First-principles data

vdW-DF-C09 run on Hf₂S₄Se₄SnTi [C2/m] (remark: doubtful: it includes the strain energy of another functional's geometry) finished: mixing energy relative to HfTiS₂Se₂ and HfSnS₂Se₂ in the P2/m structure = 20.80 meV atom⁻¹